Calculated properties

Zn4AlGaO7 (space group P63/mmc, No. 194), +3% (0001) biaxial strain | PBEsol+D3 | calculated band gap: 1.37 eV
HfZr3O8 (space group P1, No. 1) | WC | calculated band gap: 3.78 eV
MgGaSiN3 (space group Cc, No. 9), +1% (001) biaxial strain | r2SCAN | calculated band gap: 3.93 eV
CaPbC2O6 (space group R-3, No. 148) | PBEsol | calculated band gap: 4.01 eV
Li2HgSiS3Se (space group Cc) | PBEsol | calculated band gap: 1.49 eV
Zn6SSeTe4 (space group Cm, No. 8) | r2SCAN | calculated band gap: 1.65 eV
Pd2TeSeO6 (space group Cm), +2% uniaxial strain along [010] | QSGW | calculated band gap: 3.42 eV
Rb4Al5In (space group Imm2, No. 44), +1% (001) biaxial strain | HSE06 | calculated band gap: 0.36 eV
SrSb4O6Br2 (space group I4/mmm) | AM05 | calculated band gap: 0.00 eV
iron trigallide (FeGa3) (space group P42/mnm, No. 136), applied [100]–[001] shear of +6.75% | HSE06 | calculated band gap: 0.93 eV
SiSn (space group P3m1, No. 156), under biaxial strain of -2.25% in the (0001) plane, other dimensions fixed | LDA | calculated band gap: 0.44 eV
Co3Ge (space group Cmcm, No. 63), NM calculation | SOGGA11 | calculated band gap: 0.00 eV
La3RhPd2Ga3 (space group P-62m, No. 189) | r2SCAN | calculated band gap: 0.00 eV
In5Ga3Te8 (space group P3m1, No. 156) | r²SCAN+D3(BJ) | calculated band gap: 0.61 eV
AgNaZn3O4 (space group Cm, No. 8) | HSE06 | calculated band gap: 1.43 eV
KOsOBr4 (space group C2/m, No. 12) | rev-vdW-DF2 | calculated band gap: 0.00 eV